{"formula": "alpha-Ge", "case": "Cd on a lattice site (Cd_Ge), at the measured lattice, charge -1, spin 1/2, about Cs symmetry, nucleus: Ge with 3 Ge at 2.41 to 2.45 Å and 1 Cd at 2.52 Å, 4.12 Å from the atom with the most spin, mean of 2 alike", "xc": "PBEsol on HSE06 geometries", "remark": "probably depends on the cell's size; sensitive to the k-mesh; the isotropic part lacks core polarization", "isotropic hyperfine coupling A_iso of the ⁷³Ge nucleus [MHz]": -4.01, "anisotropic ⁷³Ge hyperfine coupling constant b (A∥ = a + 2b) [MHz]": -1.74}
{"formula": "zinc-blende Si0.5Ge0.5", "sg": "F-43m", "case": "Au dopant on a Si site (Au_Si), an ordered alloy, charge +1, spin 1, about C1 symmetry, nucleus: Ge with 3 Si at 2.39 to 2.40 Å and 1 Au at 2.50 Å, 2.5 Å from the atom with the most spin", "xc": "PBEsol on HSE06 geometries", "remark": "the ground state is unsure; the isotropic part lacks core polarization", "isotropic hyperfine coupling A_iso of the ⁷³Ge nucleus [MHz]": -14.1, "anisotropic ⁷³Ge hyperfine coupling constant b (A∥ = a + 2b) [MHz]": -4.98}
{"formula": "rutile GeO2", "sg": "P42/mnm", "case": "N dopant on an O site adjacent to a N dopant on an O site (N_O–N_O), charge +1, spin 1/2, about C1 symmetry, nucleus: Ge with 5 O at 1.86 to 1.94 Å and 1 N at 1.96 Å, 2.74 Å from the atom with the most spin", "xc": "r2SCAN on HSE06 geometries", "remark": "this charge is never the stable one; the isotropic part lacks core polarization", "isotropic hyperfine coupling A_iso of the ⁷³Ge nucleus [MHz]": -24.0, "anisotropic ⁷³Ge hyperfine coupling constant b (A∥ = a + 2b) [MHz]": -1.29}